Calculated properties

MnV2Se4 (C2/m) (at 300 K) was studied in r2SCAN, where its κL ∥ a (within one 100 nm grain) equals 2.3 W/mK, its intragrain lattice thermal conductivity along b for a grain size of 100 nm equals 4.2 W/mK and its κL along c in a single 100 nm grain equals 3.1 W/mK.